Relaxed structures from a DFT study of these cases:
- an O vacancy near the interface of amorphous Al2O3 on amorphous InGaZnO4
- an O vacancy with added S near the interface of amorphous Al2O3 on amorphous InGaZnO4

They can include metastable forms and reference structures, such as a clean host or a free molecule. Learned potentials proposed many of the starting structures, and made any amorphous part.

A periodic cell (Al52Ga20In20O157SZn20, charge +6), relaxed in r2SCAN:
270
Lattice="11 0 0 0 11 0 0 0 25.6374" pbc="T T T"
O 7.54 9.463 0.24
Ga 8.339 3.694 0.263
O 0.278 9.936 0.272
In 2.634 3.954 0.498
Zn 6.957 0.257 0.632
Zn 3.575 0.448 0.649
O 5.668 7.195 0.655
Ga 5.761 5.313 1.026
In 9.399 9.076 0.961
O 9.076 5.246 1.056
In 10.994 6.15 1.112
In 3.607 7.533 1.147
O 5.903 3.231 1.171
O 1.423 7.72 1.192
O 3.913 5.334 1.547
O 9.091 2.624 1.635
Zn 10.968 2.985 1.624
O 3.268 2.146 1.729
O 3.249 9.861 1.742
O 0.49 1.049 1.76
Zn 1.381 9.626 1.879
O 0.986 4.52 2.208
O 8.7 10.65 2.348
O 5.681 0.254 2.364
Ga 5.405 2.114 2.472
O 9.541 7.553 2.51
O 6.441 5.674 2.823
Zn 8.4 5.853 2.772
Ga 10.252 0.444 2.921
O 4.325 7.827 3.201
Zn 8.533 2.946 3.413
O 0.195 9.808 3.449
Ga 2.691 2.138 3.471
Zn 4.754 4.901 3.629
In 4.137 10.026 3.604
O 6.869 2.09 3.787
O 0.954 6.84 3.8
O 4.44 2.897 3.89
In 7.277 10.96 3.869
Ga 1.318 5.01 3.977
Ga 10.563 8.046 3.961
O 9.263 4.519 4.283
Zn 2.789 7.259 4.287
O 9.876 1.527 4.359
O 1.508 3.114 4.448
In 5.984 7.451 4.389
O 2.795 0.579 4.467
O 3.12 5.339 4.642
O 5.806 9.742 4.858
Zn 1.321 10.247 4.963
O 7.861 7.166 5.103
O 2.786 9.01 5.093
Ga 5.764 2.792 5.33
Zn 10.694 3.312 5.322
O 6.08 4.619 5.387
O 8.281 10.229 5.626
O 10.503 8.323 5.768
O 0.748 5.015 5.932
In 8.187 5.224 5.903
O 4.953 7.086 6.202
In 9.637 0.666 6.3
O 6.844 1.698 6.329
In 2.629 4.101 6.378
Zn 2.768 1.084 6.474
O 4.2 2.586 6.505
Zn 0.223 6.687 6.696
O 0.601 10.868 6.651
In 8.613 8.329 6.767
O 9.776 2.708 6.933
In 3.683 8.526 6.888
In 6.448 10.775 6.95
Zn 5.638 5.589 7.223
O 1.687 2.5 7.342
O 4.113 10.739 7.283
O 9.371 6.371 7.39
O 1.631 7.849 7.58
O 7.326 4.614 7.727
Ga 0.698 9.444 7.808
O 8.409 0.533 8.038
O 7.05 9.094 8.037
In 7.853 2.612 8.117
O 4.04 4.532 8.283
Ga 4.446 2.664 8.36
O 10.053 9.042 8.637
In 0.084 2.791 8.656
O 6.035 2.054 8.936
O 3.941 8.571 8.935
Zn 8.577 5.439 9.031
Ga 3.639 10.615 9.11
O 5.951 6.486 9.189
O 1.805 10.052 9.254
O 3.41 1.622 9.517
O 9.196 3.543 9.58
Zn 2.28 7.837 9.624
In 5.92 8.488 9.69
Ga 4.595 5.47 9.792
In 9.045 10.7 9.783
O 10.613 1.153 9.966
O 1.207 3.657 10.202
Ga 10.192 7.874 10.174
O 5.154 10.446 10.21
O 8.658 6.92 10.281
O 0.732 6.947 10.37
Zn 6.092 1.16 10.611
Zn 0.81 10.815 10.707
O 5.475 4.123 10.785
O 3.35 6.397 10.767
Ga 2.53 2.534 10.91
O 7.931 0.877 11.05
O 10.228 9.468 11.268
In 9.39 2.362 11.457
In 1.444 5.32 11.511
O 2.066 0.921 11.732
Zn 7.701 6.685 11.91
O 3.172 9.127 11.867
O 5.941 7.955 11.963
Zn 3.959 10.827 11.963
O 2.904 3.848 12.144
Ga 4.16 7.446 12.116
O 7.351 4.714 12.229
O 5.024 1.327 12.266
S 5.864 4.192 12.257
O 9.809 3.968 12.729
O 10.218 1.002 12.922
O 5.128 5.355 12.886
O 8.338 8.07 13.105
Ga 9.931 9.079 13.117
Ga 1.018 1.054 13.274
O 0.538 8.112 13.405
O 0.866 5.369 13.546
Ga 2.247 8.914 13.485
Ga 6.188 1.29 13.63
O 3.166 7.147 13.565
O 7.711 2.289 13.71
Ga 6.682 8.606 13.747
Al 8.317 4.018 13.835
Zn 3.488 4.353 13.873
O 6.439 10.399 14.131
O 1.611 10.579 14.067
O 1.119 2.547 14.24
Al 0.028 3.932 14.19
Al 0.688 6.786 14.599
O 9.646 9.959 14.67
O 7.629 5.455 14.807
In 9.333 1.08 14.912
O 9.508 3.542 15.08
O 5.848 7.592 15.117
O 3.25 9.12 15.112
O 5.415 1.428 15.355
O 4.176 5.648 15.414
Al 3.669 7.407 15.413
O 10.221 7.078 15.503
Al 5.953 5.693 15.635
O 3.191 3.414 15.655
O 1.975 6.706 15.765
Al 2.132 10.325 15.818
Al 6.256 10.939 15.87
O 0.773 4.234 16.02
Al 1.429 2.467 16.1
Al 8.649 6.412 16.064
Al 9.97 8.862 16.053
Al 2.465 5.034 16.217
O 7.91 0.33 16.303
O 2.361 0.992 16.277
O 8.3 8.212 16.344
Al 4.702 2.721 16.377
O 0.605 9.517 16.414
O 10.66 1.81 16.543
O 5.917 4.034 16.478
O 5.587 9.645 16.791
Al 9.805 3.448 16.85
Al 6.635 8.168 16.93
O 8.984 5.067 17.194
O 6.795 6.322 17.184
O 4.008 7.578 17.322
O 8.122 2.752 17.402
Al 7.307 4.3 17.583
O 2.832 10.116 17.638
Al 7.966 1.1 17.907
O 4.386 1.976 17.912
O 2.598 5.144 17.942
Al 4.271 9.217 17.897
O 1.638 2.579 18.04
Al 1.056 9.519 18.146
Al 2.722 1.045 18.153
Al 2.816 6.816 18.435
O 6.496 0.443 18.625
O 10.402 3.456 18.573
O 1.476 7.902 18.643
O 10.28 9.043 18.6
Al 10.982 1.723 18.685
O 6.782 8.409 18.707
O 0.995 0.175 18.826
O 9.419 0.751 18.811
Al 1.22 4.256 18.751
O 0.179 5.705 18.898
Al 9.513 5.023 19.241
Al 7.273 6.731 19.204
O 7.458 4.759 19.292
O 9.008 6.799 19.331
Al 10.768 7.392 19.318
Al 5.182 1.485 19.481
O 4.606 9.291 19.665
Al 9.541 10.225 19.694
Al 6.425 9.894 19.833
O 3.447 0.849 19.851
O 3.532 6.69 20.026
O 1.937 4.214 20.418
O 6.008 6.371 20.395
O 0.55 1.882 20.45
O 6.049 2.778 20.453
O 8.043 10.111 20.517
Al 1.029 0.165 20.748
Al 6.186 4.598 20.808
Al 4.896 7.723 20.817
O 5.645 0.324 20.898
O 2.127 9.746 20.864
O 9.807 4.699 20.965
O 0.155 7.44 21.048
Al 3.82 10.448 20.964
Al 3.003 5.446 21.145
O 10.505 10.336 21.112
Al 1.349 2.956 21.532
O 6.252 8.76 21.496
O 4.445 4.551 21.683
Al 6.647 1.647 21.823
Al 1.715 8.152 21.803
Al 0.111 5.75 21.857
O 3.647 8.236 22.05
O 8.312 2.32 22.246
O 1.875 6.262 22.224
Al 7.651 9.598 22.167
O 7.24 4.826 22.31
Al 8.917 4.15 22.4
O 2.745 2.437 22.548
O 1.038 0.472 22.558
O 0.47 3.948 22.655
O 3.917 10.927 22.766
Al 4.191 3.349 22.946
Al 10.661 10.228 22.898
O 7.07 0.101 23.045
O 9.118 9.064 23.03
O 5.649 2.364 23.152
O 9.852 5.89 23.153
Al 2.517 0.829 23.322
O 0.834 8.863 23.306
O 5.086 6.459 23.645
Al 6.635 5.755 23.691
Al 4.171 7.913 23.675
Al 5.403 10.839 23.736
Al 9.33 7.433 23.765
Al 8.724 1.666 23.854
O 10.048 0.528 24.221
O 9.363 3.493 24.222
O 7.633 7.151 24.226
Al 0.138 3.961 24.342
O 5.379 9.141 24.26
O 4.12 3.506 24.722
O 2.882 8.065 24.849
O 2.177 0.53 24.989
Al 5.761 2.644 25.022
Al 1.098 8.414 25.03
O 6.749 4.612 25.1
O 7.538 1.94 25.185
O 1.087 5.162 25.221
O 10.328 7.658 25.238
Al 6.555 8.2 25.178
O 5.227 0.805 25.256
O 0.661 2.624 25.392
Al 0.478 0.78 25.5

A periodic cell (Al52Ga20In20O157SZn20, charge +6), relaxed in HSE06:
270
Lattice="11 0 0 0 11 0 0 0 25.6374" pbc="T T T"
O 7.539 9.449 0.236
Ga 8.335 3.701 0.251
O 0.256 9.922 0.253
In 2.645 3.96 0.492
Zn 6.922 0.237 0.587
Zn 3.548 0.49 0.648
O 5.66 7.215 0.644
In 9.392 9.054 0.947
O 9.087 5.248 1.041
Ga 5.751 5.335 1.017
In 0 6.138 1.078
In 3.605 7.54 1.125
O 5.885 3.223 1.165
O 1.423 7.713 1.167
O 3.907 5.354 1.513
O 9.072 2.644 1.63
Zn 10.964 2.971 1.594
O 0.454 1.03 1.729
O 3.201 2.183 1.715
O 3.249 9.886 1.744
Zn 1.381 9.631 1.843
O 0.955 4.526 2.207
O 5.703 0.261 2.352
O 8.725 10.6 2.372
Ga 5.487 2.112 2.493
O 9.555 7.551 2.499
O 6.436 5.679 2.807
Zn 8.402 5.851 2.751
Ga 10.265 0.415 2.924
O 4.328 7.836 3.181
Zn 8.566 2.92 3.427
O 0.231 9.801 3.445
Ga 2.712 2.148 3.47
Zn 4.778 4.887 3.641
In 4.134 10.028 3.592
O 6.901 2.058 3.824
O 0.979 6.845 3.804
In 7.289 10.927 3.843
O 4.472 2.871 3.877
Ga 10.59 8.045 3.935
Ga 1.329 5.014 3.961
O 9.249 4.511 4.302
Zn 2.812 7.254 4.284
O 9.902 1.505 4.358
O 1.526 3.123 4.445
In 5.964 7.472 4.39
O 2.81 0.586 4.464
O 3.13 5.323 4.631
O 5.809 9.742 4.82
Zn 1.339 10.247 4.968
O 7.819 7.165 5.112
O 2.808 9.013 5.091
Ga 5.766 2.787 5.347
Zn 10.705 3.319 5.337
O 6.077 4.609 5.385
O 8.268 10.242 5.626
O 10.473 8.31 5.736
O 0.762 5.024 5.92
In 8.171 5.234 5.893
O 4.928 7.09 6.188
In 9.637 0.662 6.297
O 6.809 1.697 6.375
In 2.619 4.093 6.361
Zn 2.796 1.099 6.471
O 4.199 2.612 6.52
O 0.579 10.847 6.644
Zn 0.214 6.697 6.677
In 8.605 8.323 6.744
O 9.785 2.686 6.936
In 3.675 8.53 6.886
In 6.466 10.762 6.927
Zn 5.63 5.595 7.226
O 1.682 2.506 7.333
O 4.123 10.738 7.28
O 9.361 6.381 7.368
O 1.624 7.867 7.572
O 7.339 4.61 7.709
Ga 0.699 9.455 7.828
O 8.419 0.53 8.039
O 7.037 9.085 8.007
In 7.856 2.61 8.125
O 4.051 4.546 8.304
Ga 4.463 2.687 8.376
In 0.087 2.78 8.655
O 10.062 9.05 8.658
O 3.933 8.578 8.922
O 6.048 2.118 8.986
Zn 8.6 5.431 9.014
Ga 3.643 10.627 9.101
O 5.943 6.509 9.177
O 1.814 10.065 9.255
O 3.414 1.631 9.51
O 9.209 3.524 9.571
Zn 2.283 7.822 9.611
In 5.904 8.499 9.662
Ga 4.61 5.484 9.809
In 9.08 10.717 9.778
O 10.638 1.154 9.976
O 1.2 3.663 10.191
Ga 10.202 7.875 10.186
O 5.151 10.442 10.2
O 8.693 6.893 10.289
O 0.741 6.945 10.379
Zn 6.115 1.145 10.619
Zn 0.826 10.805 10.726
O 5.498 4.175 10.818
O 3.366 6.41 10.782
Ga 2.514 2.537 10.896
O 7.965 0.879 11.038
O 10.234 9.464 11.28
In 9.41 2.354 11.463
In 1.449 5.317 11.508
O 2.068 0.934 11.742
Zn 7.705 6.693 11.903
O 3.168 9.145 11.897
O 5.934 7.948 11.968
Zn 3.957 10.845 11.976
O 2.894 3.848 12.124
Ga 4.15 7.481 12.124
O 5.064 1.309 12.284
S 5.904 4.163 12.274
O 7.36 4.723 12.262
O 9.809 3.938 12.74
O 10.233 1.009 12.945
O 5.147 5.253 12.982
O 8.334 8.08 13.1
Ga 9.931 9.07 13.127
Ga 1.029 1.06 13.294
O 0.541 8.116 13.426
O 0.845 5.376 13.528
Ga 2.247 8.912 13.514
O 3.183 7.158 13.581
Ga 6.206 1.283 13.661
O 7.727 2.28 13.752
Ga 6.686 8.603 13.76
Al 8.329 4.013 13.855
Zn 3.493 4.289 13.873
O 1.622 10.585 14.082
O 1.136 2.557 14.246
Al 0.037 3.934 14.2
O 6.448 10.393 14.155
Al 0.683 6.775 14.603
O 9.646 9.954 14.677
O 7.632 5.446 14.829
In 9.338 1.069 14.922
O 9.525 3.576 15.097
O 5.866 7.589 15.129
O 3.239 9.117 15.137
O 5.422 1.42 15.376
Al 3.657 7.404 15.43
O 4.173 5.658 15.451
O 10.213 7.073 15.501
Al 5.949 5.69 15.638
O 3.211 3.409 15.655
O 1.968 6.7 15.765
Al 2.124 10.326 15.836
Al 6.264 10.934 15.892
O 0.801 4.24 16.014
Al 1.425 2.475 16.11
Al 8.646 6.405 16.076
Al 9.97 8.851 16.052
Al 2.487 5.036 16.22
O 7.915 0.34 16.313
O 2.348 0.995 16.29
Al 4.71 2.717 16.392
O 8.306 8.203 16.362
O 0.596 9.516 16.426
O 10.651 1.82 16.532
O 5.918 4.032 16.487
O 5.591 9.638 16.8
Al 9.791 3.446 16.861
Al 6.633 8.156 16.935
O 8.985 5.07 17.215
O 6.796 6.313 17.191
O 3.995 7.583 17.331
O 8.118 2.762 17.414
Al 7.303 4.314 17.588
O 2.825 10.119 17.646
Al 7.965 1.109 17.914
O 4.377 1.975 17.921
O 2.59 5.148 17.947
Al 4.265 9.219 17.896
O 1.631 2.58 18.044
Al 2.715 1.046 18.158
Al 1.048 9.518 18.156
Al 2.807 6.818 18.438
O 6.493 0.45 18.623
O 10.406 3.46 18.574
O 10.28 9.043 18.613
Al 10.984 1.728 18.692
Al 1.214 4.261 18.748
O 1.468 7.902 18.651
O 6.766 8.396 18.712
O 0.988 0.177 18.828
O 9.42 0.758 18.81
O 0.175 5.707 18.91
Al 9.508 5.029 19.239
Al 7.268 6.726 19.213
O 7.444 4.764 19.298
O 9.001 6.799 19.334
Al 10.76 7.394 19.326
Al 5.175 1.482 19.483
O 4.599 9.296 19.662
Al 9.539 10.232 19.69
Al 6.417 9.893 19.83
O 3.443 0.845 19.85
O 3.534 6.689 20.022
O 1.936 4.215 20.414
O 6.007 6.372 20.409
O 0.554 1.882 20.45
O 6.034 2.781 20.456
O 8.038 10.111 20.504
Al 1.021 0.165 20.749
Al 6.178 4.6 20.814
Al 4.894 7.727 20.809
O 5.642 0.328 20.895
O 2.116 9.745 20.862
O 9.796 4.697 20.961
Al 3.808 10.443 20.956
Al 2.999 5.449 21.141
O 0.144 7.44 21.051
O 10.495 10.344 21.11
Al 1.349 2.961 21.526
O 6.245 8.771 21.484
O 4.435 4.553 21.692
Al 6.641 1.654 21.816
Al 0.104 5.747 21.846
Al 1.704 8.15 21.796
O 3.642 8.238 22.038
O 8.299 2.329 22.24
O 1.866 6.265 22.21
Al 7.644 9.607 22.153
O 7.227 4.825 22.317
Al 8.908 4.159 22.398
O 1.025 0.468 22.554
O 2.732 2.436 22.55
O 0.465 3.952 22.643
O 3.903 10.93 22.752
Al 4.184 3.339 22.94
Al 10.65 10.226 22.891
O 7.069 0.108 23.034
O 9.107 9.062 23.015
O 5.634 2.346 23.149
O 9.842 5.889 23.139
Al 2.502 0.824 23.314
O 0.822 8.86 23.297
Al 6.629 5.761 23.694
O 5.094 6.49 23.652
Al 9.327 7.433 23.747
Al 4.171 7.936 23.664
Al 5.394 10.861 23.708
Al 8.709 1.67 23.84
O 10.027 0.523 24.201
O 9.352 3.497 24.209
O 7.634 7.152 24.217
O 5.382 9.162 24.241
Al 0.133 3.941 24.327
O 4.117 3.503 24.712
O 2.882 8.082 24.839
O 2.157 0.519 24.976
Al 5.75 2.638 25.02
Al 1.091 8.415 25.015
O 6.74 4.626 25.111
O 5.21 0.806 25.241
O 7.526 1.945 25.172
O 1.09 5.124 25.217
O 10.325 7.649 25.221
Al 6.546 8.203 25.152
O 0.629 2.601 25.367
Al 0.454 0.768 25.477

A periodic cell (Al52Ga20In20O157SZn20, charge +5, net moment 1 μB), relaxed in HSE06:
270
Lattice="11 0 0 0 11 0 0 0 25.6374" pbc="T T T"
O 7.547 9.48 0.219
O 0.229 9.908 0.228
Ga 8.301 3.741 0.283
In 2.577 3.923 0.542
Zn 6.929 0.247 0.733
Zn 3.529 0.532 0.696
O 5.653 7.198 0.656
In 9.375 9.078 1.011
Ga 5.665 5.301 1.052
O 9.012 5.274 1.135
In 3.542 7.496 1.095
O 5.781 3.229 1.177
In 10.965 6.12 1.16
O 1.373 7.72 1.151
O 3.818 5.373 1.371
O 9.079 2.631 1.564
Zn 10.976 2.882 1.625
O 0.396 0.948 1.738
O 3.255 9.898 1.734
O 3.09 2.167 1.761
Zn 1.392 9.662 1.828
O 0.953 4.432 2.209
O 5.731 0.295 2.376
O 8.704 10.614 2.403
O 9.636 7.55 2.475
Ga 5.588 2.117 2.555
O 6.36 5.576 2.828
Zn 8.42 5.858 2.912
Ga 10.273 0.311 3.02
O 4.247 7.73 3.076
Zn 8.676 2.875 3.389
Ga 2.752 2.021 3.547
O 0.318 9.744 3.486
In 4.188 9.904 3.575
O 0.996 6.676 3.721
O 7.002 2.125 3.795
Zn 4.892 4.729 3.88
Ga 10.699 7.968 3.914
O 4.5 2.709 3.972
Ga 1.359 4.857 3.994
In 6.038 7.374 4.149
In 7.299 10.957 4.069
Zn 2.821 7.115 4.204
O 9.365 4.395 4.339
O 9.973 1.462 4.417
O 2.891 0.456 4.54
O 1.554 3.001 4.493
O 5.975 9.423 4.456
O 3.162 5.2 4.635
O 7.96 6.869 4.794
Zn 1.446 10.094 5.049
O 2.874 8.817 5.115
Ga 5.78 2.494 5.444
Zn 10.739 3.19 5.371
O 6.17 4.314 5.42
O 8.677 10.066 5.399
O 10.609 8.13 5.718
In 8.208 5.041 5.904
O 6.612 0.965 5.957
O 0.781 4.889 5.978
O 5.207 6.952 6.027
In 9.743 0.52 6.357
In 8.606 8.208 6.392
In 2.697 4.091 6.487
Zn 2.919 0.921 6.61
O 4.303 2.547 6.746
Zn 0.214 6.557 6.718
O 0.734 10.741 6.741
In 3.813 8.193 6.852
O 9.836 2.566 7.029
Zn 5.594 5.333 7.07
O 4.169 10.384 7.248
O 9.272 6.307 7.314
O 1.868 2.458 7.515
O 1.663 7.686 7.625
In 6.4 10.742 7.561
O 7.345 4.35 7.713
O 7.092 8.775 7.679
O 3.784 5.282 7.835
Ga 0.83 9.326 7.918
O 8.476 0.42 8.068
In 8.029 2.498 8.459
Ga 4.377 2.299 8.611
In 0.201 2.944 8.636
O 10.165 9.093 8.713
O 6.109 1.691 8.772
O 4.158 8.224 8.92
Zn 8.415 5.473 8.966
Ga 3.9 10.116 9.129
O 3.464 0.912 9.396
In 6.286 8.037 9.425
O 1.955 9.711 9.401
O 6.042 6.009 9.485
O 9.34 3.708 9.627
Ga 4.333 5.368 9.605
Zn 2.225 7.576 9.578
O 5.776 10.106 9.755
O 10.897 1.251 9.913
In 9.402 10.808 9.854
O 4.089 3.541 9.972
Zn 1.672 0.485 10.163
O 8.437 7.073 10.155
Ga 10.059 7.955 10.194
O 1.14 3.852 10.26
O 0.525 6.946 10.496
Zn 6.279 0.844 10.571
O 8.159 1.291 10.661
O 3.367 6.447 10.772
Ga 2.665 3.112 11.087
O 9.847 9.404 11.374
In 9.629 2.52 11.454
O 2.194 1.474 11.743
In 0.796 5.33 11.726
Zn 7.698 6.707 11.887
Ga 4.173 7.56 11.993
O 3.471 9.332 12.008
O 5.989 7.797 12.111
O 5.335 1.219 12.184
O 7.444 4.738 12.323
O 2.54 4.309 12.433
S 5.911 4.311 12.443
O 10.019 4.176 12.708
Zn 4.729 10.543 12.746
O 10.291 1.149 12.918
Ga 1.12 1.255 13.191
Ga 9.869 9.097 13.2
O 8.396 7.913 13.274
Ga 2.279 9.056 13.444
Ga 6.138 2.135 13.509
O 0.569 8.282 13.54
O 5.396 5.183 13.633
O 3.29 7.234 13.573
O 7.904 2.467 13.723
Al 8.467 4.205 13.85
Zn 3.371 5.238 13.78
O 0.717 5.64 13.821
Ga 6.708 8.42 13.818
O 6.209 10.175 14.027
O 1.708 10.758 13.991
O 1.087 2.628 14.356
Al 0.15 4.093 14.405
O 9.591 10.05 14.726
Al 0.652 7.045 14.839
In 9.386 1.182 14.876
O 7.728 5.562 14.881
O 5.391 1.573 15.149
O 9.585 3.708 15.115
O 3.227 9.218 15.107
O 5.78 7.57 15.219
Al 5.927 5.661 15.49
Al 3.704 7.538 15.501
Al 6.203 0.001 15.615
O 4.105 5.768 15.611
O 3.14 3.486 15.837
O 10.217 7.266 15.783
Al 2.102 10.444 15.758
O 2.005 6.846 15.899
O 7.805 0.481 16.169
Al 1.489 2.568 16.156
O 0.792 4.327 16.186
Al 8.612 6.53 16.17
Al 9.876 9.029 16.213
O 2.369 1.062 16.304
Al 4.672 2.785 16.332
Al 2.509 5.105 16.312
O 8.18 8.331 16.341
O 5.926 4.068 16.421
O 0.596 9.654 16.377
O 10.64 1.889 16.579
O 5.575 9.797 16.74
Al 9.79 3.519 16.886
Al 6.518 8.215 16.916
O 6.81 6.35 17.225
O 8.997 5.146 17.269
O 8.105 2.839 17.406
O 4.033 7.74 17.379
Al 7.281 4.4 17.558
O 2.812 10.197 17.657
Al 7.914 1.158 17.817
O 4.44 1.976 17.857
Al 4.303 9.388 17.905
O 2.551 5.258 18.041
Al 2.743 1.117 18.142
O 1.626 2.607 18.097
Al 1.064 9.607 18.087
Al 2.791 6.952 18.409
O 10.183 9.096 18.435
O 10.389 3.508 18.605
O 1.395 7.983 18.634
O 6.521 0.495 18.662
O 9.371 0.78 18.736
Al 10.952 1.761 18.663
Al 1.167 4.303 18.743
O 6.693 8.463 18.696
O 0.936 0.198 18.849
O 0.127 5.75 19.017
Al 7.209 6.775 19.167
Al 10.701 7.444 19.198
O 7.421 4.813 19.297
Al 9.435 5.056 19.261
O 8.961 6.873 19.363
Al 5.204 1.55 19.453
Al 9.506 10.275 19.634
O 4.582 9.399 19.682
O 3.452 0.952 19.827
Al 6.413 9.957 19.834
O 3.498 6.793 20.001
O 1.878 4.223 20.412
O 5.96 6.421 20.388
O 0.478 1.895 20.465
O 6.003 2.846 20.459
O 8.038 10.13 20.512
Al 0.986 0.19 20.741
Al 6.128 4.656 20.816
Al 4.863 7.793 20.808
O 5.623 0.396 20.897
O 2.163 9.832 20.881
O 9.703 4.667 20.984
Al 2.952 5.485 21.027
O 0.128 7.53 21.022
Al 3.841 10.59 20.951
O 10.508 10.256 21.05
Al 1.312 2.964 21.527
O 6.209 8.824 21.482
O 4.342 4.593 21.669
Al 6.582 1.701 21.838
Al 1.765 8.314 21.845
Al 10.983 5.657 21.86
O 1.684 6.381 21.978
O 3.61 8.205 22.081
Al 7.612 9.636 22.164
O 8.242 2.338 22.261
O 7.147 4.854 22.33
Al 8.792 4.145 22.428
O 0.981 0.476 22.545
O 2.695 2.429 22.529
O 0.482 4.01 22.662
O 3.894 10.957 22.763
Al 4.125 3.373 22.949
Al 10.603 10.241 22.886
O 7.025 0.126 23.045
O 9.081 9.066 22.989
O 5.591 2.405 23.149
O 9.754 5.946 23.096
Al 2.466 0.828 23.33
O 0.794 8.886 23.287
O 5.014 6.437 23.646
Al 6.567 5.765 23.743
Al 4.158 7.914 23.704
Al 9.258 7.457 23.786
Al 5.368 10.849 23.766
Al 8.637 1.658 23.872
O 9.975 0.518 24.174
O 9.309 3.529 24.196
O 7.566 7.174 24.216
O 5.356 9.142 24.263
Al 0.093 3.91 24.354
O 4.035 3.473 24.715
O 2.816 8.05 24.802
O 2.133 0.501 24.983
Al 5.688 2.631 25.044
Al 1.027 8.398 25.033
O 6.702 4.624 25.132
O 7.474 1.964 25.192
O 1.001 5.114 25.239
O 10.275 7.649 25.222
Al 6.534 8.225 25.215
O 5.181 0.809 25.258
O 0.587 2.554 25.348
Al 0.421 0.734 25.495
